Formula  Symmetry  System  Method  Result
orthorhombic MnB4 (manganese tetraboride)  No. 58  +3% (100) biaxial strain, out-of-plane dimension fixed  DFT (PBEsol)  DOS near E_F (about ±0.2 eV) 0.167 states/eV per atom; DOS spin polarization near E_F -22.82 %; maximum spin magnetic moment on a single atom 0.606 μ_B; average in-plane stress (σ_xx + σ_yy)/2 (tensile > 0) 21.63 GPa
hexagonal zirconium monoxide  -  P = 15 GPa  WC  DOS near E_F (about ±0.2 eV) 0.041 states/eV per atom